## tetragonal Sc4BiSb3Se4 (I4mm)
SCAN results
remark: doubtful: it includes the strain energy of another functional's geometry
enthalpy of mixing ΔH_mix from the P4/nmm end members ScSbSe and ScBiSe: 2.750 meV atom⁻¹